LAK on r2SCAN geometries gives an O atom (bonded to 3 Zn at 1.86 to 1.93 Å) in non-crystalline In–Ga–Zn oxide with [In]:[Ga]:[Zn] = 1:3:6 (defect-free, quenched sample 8) (remark: such values missed their lab check; a learned potential made the glass) a ¹⁷O quadrupole coupling constant (C_Q) of 4.10 MHz.

RPBE//r2SCAN+rVV10 predicts that the etch step (*Ge)2(*GeH)Ge(OH) + HBr(g) → (*Ge)2GeBr(OH) + *GeH2 (HBr breaking the Ge-Ge dimer bond) on Ge(100)-(2×1), with one OH and one H on each dimer, and every OH on the same side of the row (at the Ge that starts bonded to O at 1.80, Ge at 2.44, Ge at 2.45 and Ge at 2.51 Å, whose 2.51 Å bond breaks, 1.28 nm² cell) (remark: not checked against measurements; a proton is already shared or passed in the adsorbed state) has an adsorption energy E_ads before reaction (negative = exothermic) of -0.25 eV.

DFT (r2SCAN) gives a defect pair of chlorine incorporated on the carbon sublattice and oxygen at an interstitial site in 4H-CSi (P6₃mc, #186) (4H polytype, charge +3, on the C site with 4 Si at 1.88 to 1.90 Å) (remark: such values missed their lab check) an initial-state C 1s core-level binding-energy shift relative to the perfect crystal (single atom 3.5 Å from the defect center, lower value of the 2 inequivalent sites at that distance) of 0.90 eV, an initial-state C 1s core-level shift (CLS, binding-energy scale) from pristine bulk for one atom in the shell 3.5 Å from the defect center, higher in value of the shell's 2 site classes of 1.15 eV, an initial-state shift in Si 2p core-electron binding energy (ΔCEBE) from its perfect-crystal value, for a single atom 3.8 Å from the defect center of 0.69 eV and an initial-state shift in C 1s core-electron binding energy (ΔCEBE) from its perfect-crystal value, for a single atom 4.1 Å from the defect center of 1.02 eV.

optB88-vdW//rev-vdW-DF2 predicts that CO* on Ir(100) (1.19 nm² cell) (remark: the surface itself rearranges; a forced packing, past saturation) has an integral adsorption energy per adsorbate at 18.5 nm⁻² (negative if bound) of -0.63 eV.

r2SCAN+rVV10//rev-vdW-DF2 predicts that Al(CH3CH(CH2)CH3)2(Me-amd) adsorbed on Al-terminated θ-CuAl2(001) (Me-amd: N,N'-dimethylacetamidinate) (remark: the same calculation in rev-vdW-DF2 missed its lab check on binding energies) has a ΔG_ads (harmonic approximation, 300 °C, 10 Pa) of -0.01 eV and a ΔG_ads (harmonic approximation, 400 °C, 10 Pa) of 0.35 eV.

r2SCAN on HSE06 geometries gives a defect pair of carbon incorporated on the oxygen sublattice and titanium incorporated on the hafnium sublattice in ferroelectric orthorhombic HfO₂ (charge -1, spin 1/2, on the O site with 3 Hf at a mean 2.10 Å, about C1 symmetry, nucleus: O with 3 Hf at 2.04 to 2.13 Å, 2.92 Å from the atom with the most spin) (remark: this charge is never the stable one; the electron may be partly the host's own) an e²qQ/h for ¹⁷O of 1.70 MHz and a spin density integrated over the atom's Voronoi cell of 0.016 electrons.

transition-state theory with Eckart tunneling on ωB97M-V//ωB97X-D3(BJ) gives the ligand-exchange pathway from NbI₅ + BCl₃ to NbClI₄ + BCl₂I in the gas phase (remark: not checked against measurements) a log10 rate constant (cm3 molecule-1 s-1, 100 °C, high-P limit) of -18.3, a log10 rate constant (cm3 molecule-1 s-1, 200 °C, high-P limit) of -17.6, a log10 rate constant (cm3 molecule-1 s-1, 300 °C, high-P limit) of -17.1 and a log10 rate constant (cm3 molecule-1 s-1, 400 °C, high-P limit) of -16.8.

B3LYP-D4/C-PCM predicts that TS1 for Si-O hydrolysis of Si(OH)₂F-OSiH₃ (SiO₂ cluster model) in water (2 further explicit waters, in pure water, associative path; at this point: Si-O forms) has a length of the Si–O bond to the leaving group of 1.621 Å, an imaginary frequency magnitude of 162 cm⁻¹, an internuclear distance of the nascent Si–O bond of 2.279 Å and an entering group–reaction centre–leaving group angle of 81 deg.

HSE06 on r2SCAN geometries predicts that an O atom (bonded to 2 In and 2 Zn; 3.35 Å from the defect) at an O vacancy (charge +2; the missing O was bonded to 1 In, 1 Ga and 1 Zn; nearest metals Ga at 2.2 Å, In at 2.5 Å, Zn at 2.6 Å, In at 3.1 Å and Ga at 3.5 Å) in non-crystalline In–Ga–Zn oxide with [In]:[Ga]:[Zn] = 3:2:1 (remark: such values missed their lab check; a learned potential made the glass; the sign means little, as η is near 1) has a ¹⁷O quadrupole coupling constant (C_Q) of 3.17 MHz.

r2SCAN+rVV10 predicts that an orthorhombic (Pca2_1) Hf₀.₅Zr₀.₅O₂(001) ferroelectric capacitor with N-terminated TiN(111) electrodes at zero bias (8 cation planes thick, ordered alloy, rock-salt TiN strained to fit the film, abrupt single-domain model, polarization counted from cubic fluorite, with 1/2 O added and 1/2 H added for each outermost cation at its top interface, polarized toward the top interface) (remark: not checked against measurements; an electrode reconstructed) has a P_z(mid-film structure) − P_z(cubic fluorite) at zero field of 56.8 μC/cm², a dielectric displacement at the film centre of 57.4 μC/cm² and an out-of-plane lattice strain in the center of the film relative to bulk under the same in-plane strain of -0.1 %.

DFT (r2SCAN) gives an O atom (neighbours Zn at 2.01 Å (which has 4 O), Zn at 2.01 Å (5 O), In at 2.09 Å (5 O), Zn at 2.10 Å (4 O)) in amorphous indium zinc oxide with an atomic In:Zn ratio of 1:3 (defect-free, quenched sample 6) (remark: not checked against measurements; a learned potential made the glass) an initial-state O 1s binding energy relative to the average for oxygen in the defect-free film of 0.12 eV.

r2SCAN-D4/SMD//B3LYP-D4 gives Si–O bond cleavage in Si(OSiH₃)(OH)₂-OSiH₃ (a cluster model of SiO₂) by OH⁻ in aqueous solution (6 further explicit waters, etchant at 1 mol/L, associative path) (remark: this method missed its lab check) a relative Gibbs energy of the pre-reactive complex (25 °C, separated reactants as zero) of -28.2 kJ mol⁻¹, a free energy of TS1 (Si–O formation with H transfer) relative to the isolated reactants at 25 °C of 38.7 kJ mol⁻¹, a free energy ΔG of the reaction intermediate referenced to infinitely separated reactants (adduct, 25 °C) of 2.7 kJ mol⁻¹, a ΔG of TS2 vs. separated reactants (Si–O cleavage, 25 °C) of 25.7 kJ mol⁻¹ and a free energy of the product complex with respect to the isolated reactants at 25 °C of -24.5 kJ mol⁻¹.

PBEsol on HSE06 geometries predicts that B on C's site next to Mg on C's site in C (Fd-3m) (charge 0, spin 1/2, about Cs symmetry, nucleus: C with 4 C at 1.50 to 1.56 Å, 1.5 Å from the atom with the most spin, mean of 2 alike) has a carbon-13 contact hyperfine coupling of -9.00 MHz, a b(¹³C) (where A∥ = a + 2b) of 2.16 MHz and a spin density integrated over the atom's Voronoi cell of 0.012 electrons.

DFT (r2SCAN) gives an O atom (neighbours Ga at 1.80 Å (which has 3 O), Ga at 1.91 Å (4 O), Zn at 1.96 Å (4 O); 4.36 Å from the defect) at an O vacancy holding one H (charge 0; as H on metal; the missing O was bonded to 2 In and 2 Zn; nearest metals In at 2.0 Å, Zn at 2.2 Å, Zn at 2.2 Å, In at 2.2 Å and Ga at 2.7 Å) in low-density amorphous InGaZnO₄ (5.24 g/cm³) (remark: a learned potential made the glass; it may ionize in a larger cell; this form is never the stable one in HSE06) an atomic s spin population ρ_s in the PAW sphere of 0.006 electrons and a p-orbital spin population in the atom's PAW sphere of 0.070 electrons.

r2SCAN ΔSCF on r2SCAN+rVV10 geometries gives a surface Ta atom (bonded to 5 N, and to O of the adsorbate; 0.7 Å below the adsorbate-free surface's top heavy atom; one of 2 alike) beside intact adsorbed W(CO)6 on clean c-TaN(100) with a distorted structure (coverage 0.65 per nm²) (remark: its lab check passed, but had no case like this; the thin slab distorts; the surface is metastable, as it has a lower form; a lower magnetic state wasn't used; the slab is probably too thin, so it may be 0.4 eV off; its calibration, in a metal, may not carry over) a BE(Ta 4f7/2) relative to the Fermi edge with single-line experimental calibration of 24.10 eV.

PBEsol + harmonic transition-state theory on rescaled r2SCAN geometries and vibrations gives chlorine interstitial migration in Hf (P6₃/mmc, #194) (in the fastest direction, within the (001) plane, under 1 bar of Cl2, as if the solution stayed dilute and no compound formed) (remark: not checked against measurements; beyond the dilute limit, so only a formal value) a log10 P (permeability in atoms/m/s, T = 100 °C) of 2.3, a log10 P (permeability in atoms/m/s, T = 400 °C) of 9.2 and a log10 P (permeability in atoms/m/s, T = 800 °C) of 12.5.

ωB97X-D3(BJ) gives the reactant complex of the gas-phase ligand exchange Ru(acac)2(CO)2 + Al(CH3)3 → Ru(acac)(CH3)(CO)2 + Al(acac)(CH3)2 (singlet; acac: acetylacetonate) an Al–O distance (bond formed in the reaction) of 2.01 Å and an Al-O Mayer bond order (bond formed by the reaction) of 0.38.

ωB97M-V/SMD//B3LYP-D4 gives Ti silicate Si-O scission by F⁻(aq) (cluster model SiF₃-OTi(OH)₃) (3 further explicit waters, etchant at 1 mol/L, an alternative to the lowest path found, associative path) (remark: this method missed its lab check; the metal has fewer neighbors than in many solids, so may react far more easily than its film; the metal may hold too few waters; forms with a further bridge, which can be much lower, were left out) an activation free energy at 25 °C (largest rise from the reactants or any earlier minimum) of 55.1 kJ mol⁻¹.

DFT (PBEsol) predicts that a 2-atom Ru cluster on Si(111), with one CH3 on each top Si atom (unreacted with the surface) (remark: the same calculation in r2SCAN+rVV10 missed its lab check; an atom lies within the surface; may include a change of the surface itself; the lowest form lies wholly beneath the top layer; the two forms lie at unlike depths, so it's no preference of shape; the flat form isn't level) has a ΔE(upright or heaped − flat-lying) of 8.57 eV.

r2SCAN on r2SCAN+rVV10 geometries gives a surface Si atom (bonded to 3 N, and to O of the adsorbate; 3.8 Å below the adsorbate-free surface's top heavy atom; one of 2 alike) beside adsorbed atomic O on a-Si₃N₄ with 4.3 F/nm² and 4.3 NH/nm² (coverage 0.86 per nm²) (remark: one small patch, and a learned potential made the glass; the surface is metastable, as it has a lower form; a bond of the surface opens) a net Bader charge of the silicon atom in the ground state of 3.12 e, a Si Bader charge (core-hole state, incl. hole charge) of 3.21 e and an initial-state Si 2p3/2 CLS range over like atoms (max − min) of 0.34 eV.

r2SCAN molecular dynamics gives one impact of a neutral 25 eV H atom on rearranged form of amorphous SiO2 with F (incident along the normal, on a line that passes 0.56 Å from F 1.4 Å below the top and 0.92 Å from Si 2.3 Å below the top, slab at 0 K) (remark: one trajectory, not a mean; a learned potential made the glass) a H projectile depth at deepest penetration (from the topmost host atom, positive downward) of 3.42 Å, a projectile–F distance of closest approach of 0.68 Å, a projectile–O distance of closest approach of 0.58 Å, a projectile–Si distance of closest approach of 0.85 Å, a largest recoil energy imparted to any one oxygen atom of the target of 3.53 eV and a largest recoil energy imparted to any one silicon atom of the target of 1.54 eV.

hybrid DFT (HSE06) predicts that Tc on Sn's site in rutile SnO2 (P42/mnm) (charge 0, spin 3/2, about D2h symmetry, nucleus: Sn with 6 O at 2.06 to 2.07 Å, 3.19 Å from the atom with the most spin, mean of 2 alike) (remark: the isotropic part lacks core polarization) has a smallest-magnitude principal value of the ¹¹⁹Sn hyperfine tensor of -175 MHz, a principal ¹¹⁹Sn hyperfine coupling constant of intermediate magnitude of -176 MHz and a largest-magnitude principal value of the ¹¹⁹Sn hyperfine tensor of -187 MHz.

PBEsol with a finer k-mesh on r2SCAN+rVV10 geometries predicts that an orthorhombic (Pca2_1) Hf₀.₅Zr₀.₅O₂(001) ferroelectric capacitor with O-terminated IrO₂(100) electrodes at zero bias (8 cation planes thick, ordered alloy, rutile IrO2 strained to fit the film, abrupt single-domain model, polarization counted from cubic fluorite, with 1/2 O removed for each outermost cation at its top interface) (remark: not checked against measurements; an electrode reconstructed) has an E_up − E_down per unit area of 0.15 J/m^2.

r2SCAN+rVV10 on rescaled r2SCAN geometries predicts that phosphorus at an interstitial site in IrSi (Pnma, #62) (most stable site, P taken from P2 gas) (remark: not checked against measurements; the lowest interstitial has a host atom off its site, which may take a high barrier to reach; in the undisturbed crystal it would dissolve less, bind to vacancies more strongly and perhaps move faster) has a dissolution energy neglecting zero-point vibrations of 0.86 eV and a heat of solution with the ZPE correction calculated in r2SCAN of 0.91 eV.